First-principles data

crystal; space group; case; theory; result
AuKH₃; P4/mbm; -; r²SCAN+rVV10; "largest acousto-optic figure of merit for longitudinal sound 8016.33 10⁻¹⁵ s³/kg; largest Brillouin figure n⁷p²/ρv 23264.9 10⁻⁹ m² s/kg; change of the mean refractive index with pressure 202.91 10⁻³ per GPa; largest stress-optic coefficient 384.6 per TPa"
TiAlN₂; R3̄m; -; r2SCAN meta-GGA; net magnetic moment 0.0 μB per atom
WTaLiO₆; R3; -; HSE06 hybrid DFT; "theoretical least direct gap 4.47 eV; theoretical band gap with spin-orbit coupling 4.29 eV"
As₂Te₂Se; P2₁/c; temperature: 300; r²SCAN+rVV10; "lattice thermal conductivity in its best direction at 300 K by the Boltzmann equation in r2SCAN 2.53 W/(m K); mean lattice thermal conductivity with one isotope of each element at 300 K by the Boltzmann equation in r2SCAN 1.69 W/(m K); share of the heat-carrying phonons' scattering that is by four-phonon collisions at 300 K by the Boltzmann equation in r2SCAN 8.7 %; free path beyond which half of the heat is carried at 300 K by the Boltzmann equation in r2SCAN 23.9 nm; lattice thermal conductivity along a at 300 K by the Boltzmann equation in r2SCAN 2.52 W/(m K); lattice thermal conductivity along b at 300 K by the Boltzmann equation in r2SCAN 0.74 W/(m K)"
Pd₅BH₄; R3̄m; -; anisotropic Eliashberg theory in r²SCAN; superconducting temperature by anisotropic Eliashberg theory in r2SCAN 1.5 K
Mg₂YNaS₄; P3̄m1; -; r2SCAN meta-GGA; formation energy -1.9 eV per atom
Be₇CuLi; I4₁md; -; r2SCAN meta-GGA; "density 2.79 g/cm³; energy above competing phases 30 meV/atom; cohesive energy 3.59 eV/atom; states at Fermi level 0.12 per eV per atom"
VPt₂CuO₇; P1̄; -; r²SCAN+U; bulk modulus 178 GPa